DFT results

| crystal | symmetry | system | theory | real part of the complex refractive index at 589 nm with excitonic effects | experiment |
|---|---|---|---|---|---|
| tetragonal YAlO2S | P4mm | - | HSE06+BSE | 2.183 | - |
| Sr2BiSbO6 | R-3 | - | G0W0+BSE | 2.223 | - |
| tetragonal BeMg3S4 | I-42m | - | G0W0+BSE | 2.151 | - |
| baddeleyite-type HfO2 | - | +3% [001] uniaxial strain | G0W0+BSE | 2.169 | HfO2 (monoclinic, P21/c): refractive index = 1.89 (film, at 630 nm, sputtered 180 min, 780 nm thick, spectrophotometry) |
| orthorhombic Mg2GeO4 | Imma | - | HSE06+BSE | 1.837 | Mg2GeO4 (spinel, Fd-3m): refractive index = 1.768 (at 589 nm) |
| tetragonal CsRbNa2S2 | P4mm | - | HSE06+BSE | 2.241 | - |
| Ac2O3 | P-3m1 | at 16 GPa | HSE06+BSE | 2.245 | - |
| trigonal Sr3SSe2 | P-3m1 | uniaxial ε_[1-100] = +1%, ε⊥ = 0 | HSE06+BSE | 2.465 | - |
| MgTlF3 fluoroperovskite | - | at 4 GPa | HSE06+BSE | 2.019 | - |
| rhombohedral MgBi2HfO6 | R3 | sheared by +1.5% between the [11-20] and [0001] axes | HSE06+BSE | 2.485 | - |
| wurtzite MgTe | P63mc | +4.5% shear strain between [11-20] and [1-100] | HSE06+BSE | 2.747 | - |
| monoclinic CsRbK2I4 | P2/m | at 1 GPa | HSE06+BSE | 1.944 | - |